[MACE-MPA-0 (machine-learned potential)] ordered Si₀.₅Ge₀.₃₇₅Sn₀.₁₂₅ in Cm: atomic volume = 23.2 Å^3/atom
[DFT-PBEsol] NaAuF4 in I4/mcm: crystallographic density D_x = 5.880 g cm⁻³, mean nearest-neighbour distance = 2.018 Å, length of lattice vector a = 5.653 Å, unit cell dimension c = 10.46 Å, average bond length from Na to its 8 closest atoms = 2.443 Å [expt.: density 5.88 g/cm³ (KBrF4 type, powder, X-ray density), a = 5.64, c = 10.49 Å (KBrF4 type, X-ray powder diffraction)]
[DFT-PBE] ordered In₀.₇₅Al₀.₂₅P in Cm: heat of formation = -0.33 eV/atom
[r2SCAN+rVV10] AlSb in I-4m2, neutral Al vacancy, under +1.6% of biaxial strain in the (001) plane, 54-atom cell, Al-rich (remark: doubtful: it includes the strain energy of another functional's geometry): defect formation energy = 2.97 eV
[PBE+D3(BJ)] SnSSe in P6₃mc, 2D form, 4L: mean nearest-neighbour distance = 2.639 Å, out-of-plane distance between the outermost atoms = 20.77 Å, average interlayer spacing = 5.899 Å
[r2SCAN+rVV10] LaY₃O₆ (lanthanum yttrium oxide) in P3m1: calculated VBM–CBM gap = 4.47 eV
[LDA+SOC] YB2C2 in P4/mbm, Sc substituting for Y, 1 in 8: ΔE_sub = 0.54 eV
[DFT-PBEsol] ordered Na₀.₅Li₀.₅Pd₃ in C2/m, Pt-on-Pd substitution (Pt_Pd) (next to 3 Li, 1 Na and 8 Pd), doped with 16.7% platinum and biaxially strained by +2% in the (001) plane (tetragonal {101}): density of electronic states g(E) within roughly 0.4 eV on either side of the Fermi level = 0.978 states/eV per atom
[r2SCAN+rVV10] Na-Bi compound NaBi in P4/mmm, (101) surface, t_film = 8.5 Å: density of electronic states g(E) within roughly 0.2 eV on either side of the Fermi level = 0.356 states/eV per atom
[DFT-r2SCAN] Al₄Hf₃C₆ (aluminum hafnium carbide) in R3̄m, neutral Hf vacancy (V_Hf) (site 2 of 2), 52-atom supercell: density of electronic states g(E) within roughly 0.4 eV on either side of the Fermi level = 0.238 states/eV per atom
[DFT-PBE] LaSH in P4/nmm: lowest zone-center optical phonon frequency (negative if imaginary) = 93.23 cm⁻¹
[SCAN] CdSbSe₃, neutral Sb vacancy (V_Sb) in a sheet, vs. pure elements, 30 atoms/cell (remark: doubtful: it includes the strain energy of another functional's geometry): defect formation energy = 1.98 eV
[DFT (LDA)] 2H-SnS2 in P-3m1, sheet, 1 layer: electron affinity = 5.54 eV [expt.: SnS2 (P-3m1): electron affinity 4.16 eV (single crystal, 300 K, slight surface contamination, possible band bending, XPS and IPES)]
[HSEsol] Ga₂AlAs₂Sb in Imm2, (010) surface, t_film = 8.3 Å: calculated VBM–CBM gap = 1.33 eV
[DFT-PBEsol] TaW2Si6 in C2/m, (100) surface, 11.9 Å film: surface energy γ = 2.58 J m⁻²
[SCAN] L12 Pd₃Sn, (111) surface, t_film = 9.2 Å (remark: doubtful: it includes the strain energy of another functional's geometry): surface energy γ = 1.31 J m⁻²
[PBE+D3(BJ)] InS in P63/mmc, sheet, 2 layers: calculated min. direct gap = 1.478 eV [expt.: bulk InS (β, orthorhombic): smallest direct gap 2.58 eV]
[DFT-PBE] diamond cubic Si in Fd-3m, (110) surface, 9.6 Å film, hydrogen-capped (remark: doubtful: it includes the strain energy of another functional's geometry): surface energy referenced to the bulk and molecular H₂ = 0.144 J m⁻²
[SevenNet-0 (machine-learned potential)] ilmenite-type zinc metasilicate in R3̄: elastic stiffness constant C44 = 18.18 GPa, Voigt-Reuss-Hill Poisson ratio ν_VRH = 0.367
[DFT-r2SCAN] SnGeSi₂O₈ in Imm2 (remark: doubtful: the cell and its end members may not have kept one structure): excess enthalpy over a mechanical mixture of I41md GeSiO₄ and I41md SnSiO₄ = 24.87 meV atom⁻¹
[PET-OMAD-S (machine-learned potential)] TiPdSi2 in Pmn21, (100) surface, 3.9 Å film: surface energy γ = 1.45 J m⁻²
[DFT-PBEsol] CsKSe (cesium potassium selenide) in F4̄3m, (110) surface, t_film = 11.3 Å: mean nearest-neighbour distance = 3.325 Å, vertical distance between the film's topmost and bottommost nuclei = 9.265 Å, minimum distance between any two atoms = 3.188 Å
[HSE06@PBE] InAl₂N₃ (indium aluminum nitride) in P3m1, (112̄0) surface, t_film = 9.8 Å: calculated VBM–CBM gap = 2.16 eV
[DFT-PBE] Co in Fm-3m, (110) surface, 5.0 Å film: surface energy γ = 2.43 J m⁻² [expt.: Co (Fm-3m): mean surface energy 2.282 J/m² (high temperature, near melting point)]